Simulation summary

r2SCAN run on ZrN (Fm-3m), interstitial F, most stable site, F next to 4 Zr and 4 N, F taken from F2 gas (remark: not checked against measurements) finished: solution energy (without zero-point energy) = -0.25 eV, solution energy (with zero-point energy) = -0.18 eV
HSE06 on r2SCAN geometries run on added zinc atom in sp²-hybridized amorphous BN, charge state +1, E_F at midgap, averaged over the lowest-energy site of each cell (remark: not checked against measurements; the glass is a bond-switching model; the glass settled further in some cells) finished: solution energy (against a free Zn atom) = -0.41 eV
HSE06 on r2SCAN geometries run on indium interstitial in hydrogenated silicon nitride glass (SiN:H), 20 at.% hydrogen, charge state +2, E_F at midgap, averaged over the lowest-energy site of each cell (remark: not checked against measurements; the glass is a bond-switching model; the guest binds to a flaw of the glass in some cells) finished: solution energy (against a free In atom) = 0.88 eV
r2SCAN on r2SCAN+rVV10 geometries run on a-Ga₂O₃, one He atom, lowest-energy site in one cell, centered 2.51 Å from the nearest atom of the pristine glass, shortest contact He–O 2.54 Å (remark: not checked against measurements; a learned potential made the glass) finished: solution energy (from the free gas, negative if bound) = 0.15 eV
r2SCAN+rVV10 on r2SCAN geometries run on single Sb impurity atom in fluorosilicate glass (FSG) (SiOF) with 7% F, charge state +3, E_F at midgap, averaged over the lowest-energy site of each cell (remark: not checked against measurements; the glass is a bond-switching model) finished: solution energy (against bulk Sb) = 7.70 eV, solution energy (against a free Sb atom) = 4.91 eV
r2SCAN run on molybdenum interstitial in amorphous Ir₄₅Ta₅₅, geometry-optimized from the largest cavities, site average (remark: not checked against measurements; a learned potential made the glass) finished: solution energy (against bulk Mo) = 0.66 eV, solution energy at the easiest hop's saddle (against bulk Mo) = 2.22 eV
HSE06 on r2SCAN geometries run on interstitial Cu in Si-rich a-SiN:H (13 at.% H), for q = 0, averaged over cells with only the lowest-energy site of each counted (remark: not checked against measurements; the glass is a bond-switching model; the guest binds to a flaw of the glass in some cells) finished: solution energy (against a free Cu atom) = -1.26 eV
PBE0-D3(BJ) on r2SCAN+rVV10 geometries run on amorphous SiO2 of ordinary density, built by bond switching, one He atom, at one cell's lowest site, centred 3.07 Å from the nearest atom of the undisturbed glass, closest contact He to O 3.08 Å (remark: not checked against measurements; the glass is a bond-switching model) finished: solution energy (from the free gas, negative if bound) = -0.06 eV
PBEsol on r2SCAN geometries run on an extra In atom in amorphous sp²-bonded BN, charge +2, Fermi level at mid-gap, mean over cells' lowest sites (remark: not checked against measurements; the glass is a bond-switching model; the glass settled further in some cells; charge or spin leaves the guest in some cells) finished: solution energy (against bulk In) = 2.00 eV, solution energy (against a free In atom) = -0.72 eV
HSE06 on r2SCAN geometries run on an extra Ru atom in amorphous HfO2, charge 0, mean over cells' lowest sites (remark: not checked against measurements; a learned potential made the glass) finished: solution energy (against a free Ru atom) = -2.51 eV
RPBE on r2SCAN geometries run on titanium interstitial in amorphous Ta₃₆Si₁₄N₅₀, geometry-optimized from the largest cavities, site average (remark: not checked against measurements; a learned potential made the glass; the glass settled further at some sites) finished: solution energy (against bulk Ti) = -1.29 eV
r2SCAN run on nickel interstitial in amorphous Al₂O₃, charge state +1, E_F at midgap, averaged over the lowest-energy site of each cell (remark: not checked against measurements; a learned potential made the glass; the glass settled further in some cells) finished: solution energy (against bulk Ni) = 1.52 eV, solution energy (against a free Ni atom) = -3.07 eV
optB86b-vdW on r2SCAN geometries run on TiC (Fm3̄m), ruthenium interstitial (remark: not checked against measurements) finished: solution energy (against bulk Ru) = 7.72 eV
r2SCAN on r2SCAN+rVV10 geometries run on amorphous Si4O5N2, one N2 molecule, at one cell's lowest site, centred 2.74 Å from the nearest atom of the undisturbed glass, closest contact N to O 2.71 Å (remark: not checked against measurements; a learned potential made the glass) finished: solution energy (from the free gas, negative if bound) = 0.18 eV
rev-vdW-DF2 on r2SCAN+rVV10 geometries run on methylated silica glass (SiCOH) with equal numbers of methyl groups and Si atoms (simulation cell Si₂₂C₂₂O₃₃H₆₆), one CH4 molecule, lowest-energy solute site in one amorphous cell, centred 2.64 Å from the nearest atom of the solute-free host, minimum solute–host separation r(H–H) = 2.31 Å (remark: not checked against measurements; the glass is a bond-switching model) finished: solution energy (from the free gas, negative if bound) = -0.25 eV
r2SCAN run on Mo₃Si (Pm3̄n), F bound to the Mo vacancy, F neighboring 3 Mo and 3 Si, vacancy creation included, reference states: F₂(g) for added F, elemental molybdenum for removed Mo (remark: not checked against measurements) finished: solution energy (without zero-point energy) = 0.88 eV, solution energy (with zero-point energy) = 0.90 eV
r2SCAN+rVV10 on r2SCAN geometries run on copper interstitial in amorphous ZnSnO₃, charge state -1, E_F at midgap, averaged over the lowest-energy site of each cell (remark: not checked against measurements; a learned potential made the glass; charge or spin leaves the guest in some cells) finished: solution energy (against bulk Cu) = 0.85 eV, solution energy (against a free Cu atom) = -3.29 eV
HSE06 on r2SCAN geometries run on an extra Co atom in amorphous GeSe2, charge +2, Fermi level at mid-gap, mean over cells' lowest sites (remark: not checked against measurements; a learned potential made the glass; the guest binds to a flaw of the glass in some cells) finished: solution energy (against a free Co atom) = -3.15 eV
DD-PBE0 on r2SCAN geometries run on Ru interstitial in amorphous SiBCN with an H content of 8%, charge state +3, E_F at midgap, averaged over the lowest-energy site of each cell (remark: not checked against measurements; the glass is a bond-switching model; the guest binds to a flaw of the glass in some cells; the glass settled further in some cells; charge or spin leaves the guest in some cells) finished: solution energy (against a free Ru atom) = -2.28 eV
r2SCAN on rescaled RPBE geometries run on Ni (Fm-3m), N trapped at a vacancy, ferromagnetic, N next to 5 Ni, including the vacancy's formation, N taken from NH3 with release of H2 (remark: not checked against measurements; this functional tends to overestimate metals' moments) finished: solution energy (without zero-point energy) = 3.15 eV, solution energy (with zero-point energy from RPBE) = 2.73 eV
r2SCAN+rVV10 run on porous organosilica glass (SiCOH) with Me/Si = 2/3 (simulation cell: Si₂₇C₁₈O₄₅H₅₄), one triplet O2 molecule, lowest-energy site in one cell, centered 2.89 Å from the nearest atom of the pristine glass, shortest contact O–H 2.77 Å (remark: not checked against measurements; the glass is a bond-switching model; the search can miss sites where the gas takes an electron or reacts) finished: solution energy (from the free gas, negative if bound) = -0.22 eV, zero-point correction to the solution energy = 0.02 eV
rev-vdW-DF2 on r2SCAN+rVV10 geometries run on amorphous HfSiO4, one Ne atom, at one cell's lowest site, centred 2.7 Å from the nearest atom of the undisturbed glass, closest contact Ne to O 2.73 Å (remark: not checked against measurements; a learned potential made the glass) finished: solution energy (from the free gas, negative if bound) = -0.05 eV
PBEsol on r2SCAN geometries run on one excess Li atom in amorphous carbon hydrogenated to 36 at.% H, for q = 0, averaged over cells with only the lowest-energy site of each counted (remark: not checked against measurements; the glass is a bond-switching model; charge or spin leaves the guest in some cells) finished: solution energy (against bulk Li) = -0.07 eV, solution energy (against a free Li atom) = -1.75 eV
RPBE on rescaled r2SCAN geometries run on TiSi (Pnma), N trapped at a vacancy of Si, N next to 5 Ti, including the vacancy's formation, N taken from N2 gas, removed Si referred to the pure element (remark: not checked against measurements) finished: solution energy (without zero-point energy) = 1.07 eV, solution energy (with zero-point energy from r2SCAN) = 1.08 eV
HSE06 on r2SCAN geometries run on rhodium interstitial in hydrogenated silicon nitride glass (SiN:H), 20 at.% hydrogen, for q = 0, averaged over cells with only the lowest-energy site of each counted (remark: not checked against measurements; the glass is a bond-switching model; the glass settled further in some cells; the guest binds to a flaw of the glass in some cells) finished: solution energy (against a free Rh atom) = -3.11 eV
PBEsol on r2SCAN geometries run on Mo (Im3̄m), substitutional lithium dopant (remark: not checked against measurements) finished: solution energy (against bulk Li) = 1.14 eV
rev-vdW-DF2 on r2SCAN+rVV10 geometries run on amorphous HfO2, one Kr atom, at one cell's lowest site, centred 1.94 Å from the nearest atom of the undisturbed glass, closest contact Kr to O 2.70 Å (remark: not checked against measurements; a learned potential made the glass; bonds of the glass change) finished: solution energy (from the free gas, negative if bound) = 2.28 eV
r2SCAN on r2SCAN+rVV10 geometries run on phosphosilicate glass with one P to eight Si (modelled as Si32P4O74), one NH3 molecule, at one cell's lowest site, centred 2.05 Å from the nearest atom of the undisturbed glass, closest contact N to Si 1.99 Å (remark: not checked against measurements; the glass is a bond-switching model) finished: solution energy (from the free gas, negative if bound) = -0.50 eV
PBEsol on r2SCAN geometries run on Mo2N (I41/amd), interstitial Cu (remark: not checked against measurements; the host's order may not be its lowest; the perfect host can distort, which makes this less sure; a lower, rearranged form of the interstitial may be missing) finished: solution energy (against bulk Cu) = 2.95 eV
DD-PBE0 on r2SCAN geometries run on interstitial Cd solute atom in hydrogenated amorphous silicon carbonitride SiCN:H (39% H), charge state +1, E_F at midgap, averaged over the lowest-energy site of each cell (remark: not checked against measurements; the glass is a bond-switching model; the glass settled further in some cells) finished: solution energy (against a free Cd atom) = 1.36 eV
RPBE on rescaled r2SCAN geometries run on Ta2N (P-31m), F trapped at a vacancy of Ta, F next to 3 Ta and 3 N, including the vacancy's formation, F taken from HF with release of H2, removed Ta referred to the pure element (remark: not checked against measurements) finished: solution energy (without zero-point energy) = 2.65 eV, solution energy (with zero-point energy from r2SCAN) = 2.61 eV
r2SCAN run on Ta₂C (P3̄m1), hydrogen interstitial, lowest-energy site, H coordinated by 4 Ta, relative to gas-phase H₂ (remark: not checked against measurements) finished: solution energy (without zero-point energy) = -0.22 eV, solution energy (with zero-point energy) = -0.10 eV